{"formula": "polar orthorhombic HfO2", "sg": "Pca2_1", "case": "pair made of a substitutional carbon impurity at the oxygen site and a substitutional strontium impurity at the hafnium site (CO–SrHf), q = +1, 3-coordinate O site, point group C1", "xc": "HSE06 at r2SCAN's lattice", "mean C–O distance (defect C to 2 O neighbours) [Å]": 1.388}